| Formula | Case | Theory | Remark | Stable charge from the valence band maximum to the conduction band minimum of Si0.75Ge0.25 [e] |
|---|---|---|---|---|
| a regular Si-Si bond with added H and F near the interface of SiO2 on Si0.75Ge0.25(001) strained to Si | 1.6 Å into the Si0.75Ge0.25 from interface 1 | HISS | one site in one model; shallow levels aren't counted; its depth differs with its charge | 0.00 |
| P on Si's site with added H near the interface of HfO2/SiO2 on Si0.75Ge0.25(001) strained to Si | 2.1 Å into the Si0.75Ge0.25 from interface 1, the upper (001) face of Si0.75Ge0.25 against SiO2 | TASK | one site in one model; shallow levels aren't counted; includes a wider rearrangement of the stack | 0.00 |
| Al on Si's site near the interface of pseudomorphic Si0.75Ge0.25 on Si(001) | 2.1 Å into the Si0.75Ge0.25 from interface 1, at a site bonded to 4 Si | TASK | one site in one model; shallow levels aren't counted | -1 |